DFT results

formula & case & functional & remark & result \\
\hline
aqueous conversion of [Fe(C6H4O2)(H2O)4]⁺ (octahedral, sextet, ligand bound by 2 phenolic O) to [Fe(C6H4O2)(H2O)3]⁺ (trigonal bipyramidal, sextet, ligand bound by 2 phenolic O) & balanced by liquid water; ligand, in any protonation state: catecholate & LC-ωPBE-D3(BJ)/SMD//B3LYP-D4 with no outer waters & not checked against measurements; a ligand is largely a radical, so the oxidation state is only formal & ΔG°(25 °C) 4.2 kJ/mol \\
SiCl$_3$N(C(CH$_3$)(NCH(CH$_3$)$_2$))(CH(CH$_3$)$_2$) adsorbed on the (110) surface of CoSi$_2$ terminated by both Co and Si & - & rev-vdW-DF2 & a lower, chelated state may have been missed & change in zero-point energy upon adsorption -0.03 eV; net Bader charge of the adsorbate -0.07 e; adsorption-induced work function change at a coverage of one adsorbate per 1.62 nm² -0.37 eV; highest harmonic vibrational frequency of the adsorbate 3061 cm-1 \\
bare Rh(111) surface & Nb atom (bonded to 5 Cl, and to 3 Rh of the surface) of intact adsorbed NbCl5, coverage 1.01 per nm² & r2SCAN on r2SCAN+rVV10 geometries & at best metastable, as a reacted form is lower & Bader charge on Nb in the ground state 1.96 e; Bader charge on Nb in the core-hole state, including the charge of the hole 1.52 e; adsorbate's uptake of Bader electrons in response to core ionisation (overstates the charge transfer) 1.24 \\
gas-phase ion-pair formation e⁻ + SiMe3(NHtBu) → SiMe2(NHtBu)⁺ + CH3⁻ + e⁻ & - & r2SCAN-D4//ωB97X-D3(BJ) & not checked against measurements & thermochemical threshold E$_{th}$(0 K) 9.17 eV \\
non-crystalline SiO$_2$ with 4.1 surface OH groups per square nanometer & reaction O-[C4H12NSi]* + Zr(NMe2)4 → O-Zr(NMe2)3* + [C4H12NSi]NMe2 (Zr(NMe2)4 = tetrakis(dimethylamido)zirconium) at a full inhibitor layer of bis(dimethylamino)dimethylsilane (bound by SiMe2(NMe2)2 + H* → SiC4H12N* + C2H7N; 2.1 per nm²), 1.45 nm² cell, gas at 10 Pa & transition-state theory on r2SCAN+rVV10 & not checked against measurements; an unconfirmed saddle; one patch of a glass that a learned potential made; the slab has a lower form; with estimated vibrations & log10(net TOF / s⁻¹) at 150 °C, without competing reactions -20.1; log10(net TOF / s⁻¹) at 250 °C, without competing reactions -17.2; log10(net TOF / s⁻¹) at 350 °C, without competing reactions -15.3 \\
gas-phase abstraction from SiCl(CH$_3$)$_3$ by SiH$_3$ to form Si(CH$_3$)$_3$ and SiH$_3$Cl & - & ωB97X-D3(BJ) & - & d(Si-Cl) for the reacting bond of reactant 1 2.08 Å; Mayer bond index for the Si-Cl bond that reacts in the first reactant 1.09; Si partial charge in the first reactant (Hirshfeld scheme) 0.39 e \\
gas-phase dissociation MoO2(OMe)2 → MoO2(OMe) + OCH3 & - & PBE0-D3(BJ)//ωB97X-D3(BJ) & not checked against measurements & bond strength (BDE, 0 K) 4.01 eV \\
gaseous Ta(NMe2)5⁺ & doublet, cation of: pentakis(dimethylamido)tantalum (PDMAT) & ωB97X-D3(BJ) & - & zero-point energy 11.223 eV \\
Au substituting for Si at the Σ5 (210)[001] symmetric tilt grain boundary in diamond-cubic Si & substituting on the most compressed Si site, charge 0, one solute atom per 0.99 nm² & r²SCAN & not checked against measurements & E$_{seg}$ relative to a substitutional site in bulk Si (negative if bound) -0.10 eV \\
isolated neutral Ne–Au diatomic system & lowest electronic state found, relative to the separate atoms & scalar-relativistic ωB97M-V & not checked against measurements & pair potential V(r) at r = 1.2 Å 38.09 eV; pair potential V(r) at r = 1.3 Å 24.19 eV; pair potential V(r) at r = 1.4 Å 15.45 eV; pair potential V(r) at r = 1.5 Å 9.963 eV; pair potential V(r) at r = 1.6 Å 6.511 eV; pair potential V(r) at r = 1.8 Å 2.913 eV \\
clean (100)-oriented TiN surface & reaction Ru(EtCp)2 → C14H17Ru* + H* (by C-H scission, on the surface's metal atoms; Ru(EtCp)2 = bis(ethylcyclopentadienyl)ruthenium) at a full inhibitor layer of isopropanol (bound by iPrOH → C3H7O* + ½ H2; 5.0 per nm²), less one molecule per cell,, 1.78 nm² cell & r2SCAN+rVV10 & - & d(C–H) of the reacting pair at the TS 1.74 Å; d(H–Ti) of the reacting pair at the TS 2.07 Å; d(C–Ti) of the reacting pair at the TS 2.27 Å \\
aqueous conversion of [TiO(C2H3O2)2(H2O)2] (pentagonal bipyramidal, singlet, ligand bound by 4 carboxyl O) to [Ti(C2H3O2)(C2H4O2)(OH)3] (octahedral, singlet, ligand bound by 3 carboxyl O, protonated at carboxyl O) & balanced by liquid water; ligand, in any protonation state: acetate & ωB97M-V/SMD//B3LYP-D4 with 12 explicit outer waters and a learned potential's vibrations & not checked against measurements; unsure by about 10 kJ/mol & ΔG°(25 °C) 24.0 kJ/mol \\
dissociative ionization of gaseous NbF$_5$(AsH$_3$) to NbF$_5$⁺ + AsH$_3$ + 2e⁻ by electron impact & - & r2SCAN-D4//ωB97X-D3(BJ) & not checked against measurements & thermochemical threshold E$_{th}$(0 K) 13.55 eV \\
amorphous oxide of In and Zn in the atomic ratio 2:1 & O atom (bonded to 2 In and 2 Zn at 1.98 to 2.34 Å), defect-free, quenched sample 2 & HSE06 on r2SCAN geometries & such values missed their lab check; a learned potential made the glass & oxygen-17 quadrupolar coupling C_Q -2.71 MHz \\
the product complex of the gas-phase protolysis GaF3 + HCl → GaClF2 + HF & singlet & PW6B95-D3(BJ)//ωB97X-D3(BJ) & not checked against measurements & enthalpy relative to the separated reactants at 298 K -81.8 kJ/mol \\
reaction of [MoF$_3$(OH)(H$_2$O)$_2$] with HF in water to give [MoF$_4$(H$_2$O)$_2$] and H$_2$O & - & LC-ωPBE-D3(BJ)/SMD//B3LYP-D4 with no outer waters & not checked against measurements, and ωB97M-V/SMD's mean absolute error on binding constants is 8.1 log units; a structure keeps a stray imaginary mode & log_10 K (25 °C) 4.8 \\